DFT results

Crystal & Symmetry & System & Method & Result \\
\hline
Mn$_{2}$TeS$_{6}$ & No. 12 & calculated at 600 K & r²SCAN+rVV10 & phononic part of the thermal conductivity 4.6 W/mK; isotopically pure lattice thermal conductivity 4.6 W/mK; κ$_{ph}$ with boundary scattering for 100 nm grains 3.3 W/mK; thermal diffusivity α (lattice only) 2.3 mm²/s; volumetric heat capacity at constant volume 1.95 MJ/(m³ K); anharmonic phonon linewidth as a percentage of phonon frequency (weighted by heat capacity) 2.5 \\
wurtzite BeSe & - & calculated at 600 K & DFT (r2SCAN) & phonon thermal conductivity along the a axis 41 W/mK; b-direction phonon thermal conductivity k$_{ph}$ 41 W/mK; c-axis phonon thermal conductivity k$_{ph}$ 41 W/mK \\
CsVS$_{2}$ & No. 15 & calculated at 300 K & r²SCAN+rVV10 & phonon thermal conductivity along the a axis 1.6 W/mK; b-direction phonon thermal conductivity k$_{ph}$ 0.76 W/mK; c-axis phonon thermal conductivity k$_{ph}$ 5.0 W/mK \\
GeSiO$_{4}$ & No. 152 & calculated at 300 K & DFT (r2SCAN) & phononic part of the thermal conductivity 5.9 W/mK; isotopically pure lattice thermal conductivity 6.0 W/mK; κ$_{ph}$ with boundary scattering for 100 nm grains 3.9 W/mK; thermal diffusivity α (lattice only) 2.9 mm²/s; volumetric heat capacity at constant volume 2.05 MJ/(m³ K); anharmonic phonon linewidth as a percentage of phonon frequency (weighted by heat capacity) 1.7 \\
V$_{3}$S$_{4}$ & No. 12 & calculated at 600 K & DFT (r2SCAN) & phononic part of the thermal conductivity 5.7 W/mK; isotopically pure lattice thermal conductivity 5.7 W/mK; κ$_{ph}$ with boundary scattering for 100 nm grains 4.2 W/mK; thermal diffusivity α (lattice only) 2.4 mm²/s; volumetric heat capacity at constant volume 2.41 MJ/(m³ K); anharmonic phonon linewidth as a percentage of phonon frequency (weighted by heat capacity) 1.6 \\
Cd3TeSe2 & Fdd2 & at 300 K & r²SCAN+rVV10 & phonon thermal conductivity along the a axis 2.6 W/mK; b-direction phonon thermal conductivity k$_{ph}$ 2.7 W/mK; c-axis phonon thermal conductivity k$_{ph}$ 2.9 W/mK \\
NiSO4 & P21/m & at 600 K & r²SCAN+U+rVV10 & phonon thermal conductivity along the a axis 4.9 W/mK; b-direction phonon thermal conductivity k$_{ph}$ 3.1 W/mK; c-axis phonon thermal conductivity k$_{ph}$ 1.1 W/mK \\
Ca2TaWO6 & P21/c & at 300 K & r²SCAN+U & phononic part of the thermal conductivity 6.1 W/mK; isotopically pure lattice thermal conductivity 6.1 W/mK; κ$_{ph}$ with boundary scattering for 100 nm grains 4.3 W/mK; thermal diffusivity α (lattice only) 2.3 mm²/s; volumetric heat capacity at constant volume 2.68 MJ/(m³ K); anharmonic phonon linewidth as a percentage of phonon frequency (weighted by heat capacity) 2.0 \\
Ba3LaScS6 & R-3c & at 600 K & r²SCAN+rVV10 & phononic part of the thermal conductivity 1.1 W/mK; isotopically pure lattice thermal conductivity 1.1 W/mK; κ$_{ph}$ with boundary scattering for 100 nm grains 0.92 W/mK; thermal diffusivity α (lattice only) 0.75 mm²/s; volumetric heat capacity at constant volume 1.50 MJ/(m³ K); anharmonic phonon linewidth as a percentage of phonon frequency (weighted by heat capacity) 4.8 \\
CrZrSnO$_{6}$ & No. 102 & calculated at 600 K & r²SCAN+U & phonon thermal conductivity along the a axis 4.7 W/mK; b-direction phonon thermal conductivity k$_{ph}$ 4.7 W/mK; c-axis phonon thermal conductivity k$_{ph}$ 3.9 W/mK \\
Ba$_{4}$CoRe$_{2}$O$_{12}$ & No. 166 & calculated at 600 K & r²SCAN+U & phononic part of the thermal conductivity 1.8 W/mK; isotopically pure lattice thermal conductivity 1.8 W/mK; κ$_{ph}$ with boundary scattering for 100 nm grains 1.6 W/mK; thermal diffusivity α (lattice only) 0.64 mm²/s; volumetric heat capacity at constant volume 2.81 MJ/(m³ K); anharmonic phonon linewidth as a percentage of phonon frequency (weighted by heat capacity) 4.9 \\
Ba$_{3}$In$_{2}$As$_{4}$ & No. 12 & calculated at 300 K & r²SCAN+rVV10 & phononic part of the thermal conductivity 1.5 W/mK; isotopically pure lattice thermal conductivity 1.5 W/mK; κ$_{ph}$ with boundary scattering for 100 nm grains 1.2 W/mK; thermal diffusivity α (lattice only) 1.2 mm²/s; volumetric heat capacity at constant volume 1.29 MJ/(m³ K); anharmonic phonon linewidth as a percentage of phonon frequency (weighted by heat capacity) 1.8 \\
Ca$_{4}$RhO$_{6}$ & No. 167 & calculated at 600 K & DFT (r2SCAN) & phononic part of the thermal conductivity 2.4 W/mK; isotopically pure lattice thermal conductivity 2.4 W/mK; κ$_{ph}$ with boundary scattering for 100 nm grains 2.2 W/mK; thermal diffusivity α (lattice only) 0.78 mm²/s; volumetric heat capacity at constant volume 3.12 MJ/(m³ K); anharmonic phonon linewidth as a percentage of phonon frequency (weighted by heat capacity) 4.9 \\
orthorhombic-I HfO2 & Pbca & at 600 K & DFT (r2SCAN) & phonon thermal conductivity along the a axis 7.4 W/mK; b-direction phonon thermal conductivity k$_{ph}$ 6.3 W/mK; c-axis phonon thermal conductivity k$_{ph}$ 7.1 W/mK \\
BaDyCuTe3 & Cmcm & at 600 K & r²SCAN+rVV10 & phonon thermal conductivity along the a axis 1.2 W/mK; b-direction phonon thermal conductivity k$_{ph}$ 0.52 W/mK; c-axis phonon thermal conductivity k$_{ph}$ 0.69 W/mK \\
Sr3CdIrO6 & R-3c & at 300 K & DFT (r2SCAN) & phononic part of the thermal conductivity 4.1 W/mK; isotopically pure lattice thermal conductivity 4.1 W/mK; κ$_{ph}$ with boundary scattering for 100 nm grains 3.1 W/mK; thermal diffusivity α (lattice only) 1.6 mm²/s; volumetric heat capacity at constant volume 2.48 MJ/(m³ K); anharmonic phonon linewidth as a percentage of phonon frequency (weighted by heat capacity) 2.7 \\